Computed values

Calculations on the gas-phase electron-impact dissociative ionization e + SiBr2I2 → SiBr2I⁺ + I + 2e with B2GP-PLYP-D3(BJ)//ωB97X-D3(BJ) (remark: not checked against measurements) yield a 0 K thermochemical limit for the reaction of 10.31 eV.
Calculations on the aqueous oxidation of the Si-Si bond of SiH2(OH)-SiH2OH (a cluster model of silicon) by H2O2 (3 further explicit waters, etchant at 1 mol/L, multistep oxidation) with PBE0-D3(BJ)/SMD//B3LYP-D4 (remark: this method missed its lab check) yield a G(reactant complex) − G(separated reactants) at 25 °C of 10.1 kJ/mol, a relative Gibbs energy of intermediate 1 (adduct, 25 °C, separated reactants = 0) of 75.5 kJ/mol, a ΔG of the second intermediate vs. separated reactants (adduct, 25 °C) of 33.0 kJ/mol, a Gibbs energy of the third transition state relative to the separated reactants (2 Si-O bonds form, Si-Si breaks, O-O breaks and 2 H transfers, 25 °C) of 75.4 kJ/mol and a Gibbs free energy of the product complex relative to the separated reactants at 25 °C of -542.1 kJ/mol.
Calculations on SnCl4(ads) on a-Al2O3, OH site density 7.2 /nm² (coverage 0.90 per nm², intact) with r2SCAN+rVV10 (remark: one small patch, and a learned potential made the glass; the surface is metastable, as it has a lower form) yield a surface deformation energy of 0.70 eV, a deformation energy of the adsorbate of 1.04 eV, an interaction term of the adsorption energy, with adsorbate and surface in their deformed geometries of -3.35 eV, an E_c^nl contribution to E_ads of -0.60 eV, a ZPE change on adsorption of 0.03 eV and a maximum adsorbate vibrational wavenumber (harmonic approximation) of 359 cm⁻¹.
Calculations on an H atom (neighbours Ga at 1.60 Å (which has 4 O); nearest O at 2.57 and 2.58 Å) at interstitial H (charge -1; as H on metal; nearest metals Ga at 1.6 Å, Ga at 2.4 Å, Ga at 2.7 Å, Ga at 2.8 Å and Zn at 3.4 Å) in amorphous In-Ga-Zn oxide (In:Ga:Zn = 1:2:1) with r2SCAN meta-GGA (remark: such values missed their lab check, which had only other elements; a learned potential made the glass; usually not the lowest form at this charge) yield an electric quadrupole coupling constant C_Q of the ²H nucleus of 0.064 MHz and an electric field gradient asymmetry parameter of 0.11.